DFT results

Compound; Symmetry; Functional; Remark; Electron effective mass m* [m_e]
alpha-N; No. 205; TASK; doubtful: the differences between the cells may be largely numerical noise or rounding; 2.51
Na3Ba3Sb2Bi; P-62m; HSE06; -; 0.15